DFT results

According to PBE, AgTi2 (P63/mmc, #194) (constrained to the Ti2Ga lattice) has a ⟨ρλ⟩ (orientational average) of 11.00 10⁻¹⁶ Ω m², a resistivity–mean free path product in the basal plane of 19.85 10⁻¹⁶ Ω m² and a ρ0λ along c of 5.814 10⁻¹⁶ Ω m².